Simulation summary

[DFT (r2SCAN)] amorphous In-Zn oxide (In:Zn = 1:1), metal with a share of the trapped electrons at interstitial H (charge -1; with two electrons trapped on metals) (remark: such values missed their lab check, which had only other elements; a learned potential made the glass; most sites may ionize in a larger cell; some sites aren't minima in HSE06; most sites include a lasting rearrangement of the glass; most sites are probably less stable than at charge +1): site-averaged magnitude of C_Q for ¹¹⁵In (21 sites with In in that position) = 260 MHz, ¹¹⁵In quadrupole coupling e²qQ/h (C_Q), smallest magnitude among 21 sites occupied by In = 98 MHz, largest ¹¹⁵In NMR quadrupolar coupling magnitude C_Q among 21 sites where the atom in question is indium = 425 MHz, 1σ variation over 21 In sites in the unsigned ¹¹⁵In NMR quadrupolar coupling C_Q = 88 MHz, mean magnitude of the ¹¹⁵In quadrupolar coupling constant C_Q over the 6 sites coordinated by 3 O = 320 MHz, mean magnitude of the ¹¹⁵In quadrupolar coupling constant C_Q over the 10 sites coordinated by 4 O = 248 MHz
[LAK on r2SCAN geometries] amorphous InGaZnO4, nearest metal to an H on metal at an O vacancy holding one H (charge +1) (remark: such values missed their lab check, which had only other elements; a learned potential made the glass; some sites aren't minima in HSE06; some sites include a lasting rearrangement of the glass): site-averaged magnitude of C_Q for ¹¹⁵In (9 sites with In in that position) = 254 MHz, ¹¹⁵In quadrupole coupling e²qQ/h (C_Q), smallest magnitude among 9 sites occupied by In = 111 MHz, largest ¹¹⁵In NMR quadrupolar coupling magnitude C_Q among 9 sites where the atom in question is indium = 392 MHz, 1σ variation over 9 In sites in the unsigned ¹¹⁵In NMR quadrupolar coupling C_Q = 93 MHz, size of the quadrupole coupling C_Q of ¹¹⁵In (mean over the 4 sites where it's bonded to 4 O and 1 H) = 292 MHz, size of the quadrupole coupling C_Q of ¹¹⁵In (mean over the 4 sites where it's bonded to 5 O and 1 H) = 189 MHz
[LAK on r2SCAN geometries] amorphous indium gallium oxide with an atomic In:Ga ratio of 1:2, metal with a share of the trapped electrons at interstitial H (charge -1; with two electrons trapped on metals) (remark: such values missed their lab check, which had only other elements; a learned potential made the glass; some sites may ionize in a larger cell; most sites include a lasting rearrangement of the glass; most sites are probably less stable than at charge +1): mean magnitude of the ¹¹⁵In quadrupolar coupling constant C_Q over the 3 sites coordinated by 5 O = 195 MHz